According to DFT (PBEsol), AuIn2 (Pnma) has a density of states within about 0.4 eV of the Fermi level of 0.384 states/eV per atom.
According to HSE06 hybrid DFT, HfPtS3Te (P3m1) (fixed TiPtS3Te cell) has a calculated smallest direct gap of 1.500 eV.
According to r2SCAN meta-GGA, TiNbCu4Al2 (P4/mmm) (+1% biaxial strain parallel to (001)) (remark: doubtful) has an energy relative to the unstrained cell of 1.202 meV/atom.
According to r2SCAN meta-GGA, PtAu2AgIn2 (R3m) has a density of states within about 0.2 eV of the Fermi level of 0.366 states/eV per atom.
According to r2SCAN meta-GGA, CaCdGe2As4 (P1) has a hole mass (harmonic mean over directions) of 0.238 m_e.
According to MACE-MPA-0 (machine-learned potential), SnGe2SiO8 (Cmmm) has a bulk modulus of 212 GPa.
At the r2SCAN meta-GGA level, Sc4RuAu2Ga (R-3m) shows a formation energy of -0.76 eV per atom.
At the HSE06+BSE level, Na2ZnBr4 (Cmmm) shows a binding energy of the lowest direct exciton of 0.916 eV, an energy of the lowest bright exciton of 3.802 eV and a refractive index at 589 nm with excitons of 1.984.